First-principles data

ScSbSe₂Te, 2D slab, in-plane ε_xx = ε_yy = +2% by DFT (LDA) => lowest optical phonon frequency at Γ (imaginary shown as negative) 51.40 1/cm
tetragonal Cu₂NF in P4̄m2 by PET-MAD-S 1.6 (machine-learned potential) => lowest optical phonon frequency at Γ (imaginary shown as negative) 53.27 1/cm
fluorite-type cobalt disilicide in Fm3̄m, (001)-plane biaxial strain: -1% by DFT (PBEsol) => lowest optical phonon frequency at Γ (imaginary shown as negative) 331.2 1/cm
tetragonal NaMgBi in P4/nmm by PET-OMAD-S (machine-learned potential) => lowest optical phonon frequency at Γ (imaginary shown as negative) 57.26 1/cm
trigonal Mo₂S₃Se in P3m1, uniaxially strained by +3% along [11̄00] by PBE+D3(BJ) => lowest optical phonon frequency at Γ (imaginary shown as negative) 32.15 1/cm
wurtzite gallium antimonide by SevenNet-l3i5 (machine-learned potential) => lowest optical phonon frequency at Γ (imaginary shown as negative) 42.74 1/cm
Mg2CdZnSe4 in P3m1 by DFT (PBEsol) => lowest optical phonon frequency at Γ (imaginary shown as negative) 32.36 1/cm
W2Ti2Si3Ge in Pm by PET-OMat-S (machine-learned potential) => lowest optical phonon frequency at Γ (imaginary shown as negative) 82.22 1/cm